SiO2(101) (α-cristobalite, single SiOH: 4.9 nm⁻²), Si atom (in C4H12NO3Si; bonded to H, O and N, and to O of the surface) of the adsorbed product of the step O-SiH2(NHtBu)* + O3 → O-SiH(NHtBu)(OOOH)* (earlier: SiH2(NHtBu)2 binds at O-H and loses NHtBu as tBuNH2), coverage 0.61 per nm² | r²SCAN ΔSCF on r²SCAN+rVV10 geometries (remark: not checked against measurements; the product may have lower forms) | core-level Si 2p3/2 binding-energy shift (relative to Si bonded to 2 H and 2 N in gaseous SiH2(NHtBu)2): 1.58 eV | initial-state part of the Si 2p3/2 shift (relative to Si bonded to 2 H and 2 N in gaseous SiH2(NHtBu)2): 2.01 eV | final-state (screening) part of the Si 2p3/2 shift (relative to Si bonded to 2 H and 2 N in gaseous SiH2(NHtBu)2): -0.43 eV
bare (001) surface of monoclinic HfO2, Si atom (bonded to H and 3 C, and to Hf of the surface) of intact adsorbed SiHMe3, coverage 0.95 per nm² | HSE06 ΔSCF on r²SCAN+rVV10 geometries (remark: not checked against measurements; the surface is metastable, as it has a lower form; at best metastable, as a reacted form is lower) | core-level Si 2p3/2 binding-energy shift (relative to Si bonded to H and 3 C in gaseous SiHMe3): 0.44 eV